| formula | symmetry | functional | remark | energy of formation [eV per atom] |
|---|---|---|---|---|
| Cs2AgCuBr6 | I4/mmm | SCAN+rVV10 | doubtful: it includes the strain energy of another functional's geometry | -1.3 |
| VSiSb | P4/nmm | DFT (LDA) | doubtful: it includes the strain energy of another functional's geometry | -0.4 |
| Ru2CoAl3 | P4/nmm | DFT-PBEsol | - | -0.6 |
| HfTiSnSe3S3 | Cm | PET-OMat-S+D3(BJ) (machine-learned potential) | - | -1.0 |
| PdAuCu3 | C2/c | SevenNet-l3i5 (machine-learned potential) | - | -0.1 |
| MoBiF6 | R-3 | DFT-PBEsol | - | -2.3 |
| HfNb3Rh12 | Im-3m | PET-OMAD-S (machine-learned potential) | - | -0.6 |
| La2OS2 | Cmc2_1 | DFT-HSE06 | - | -2.9 |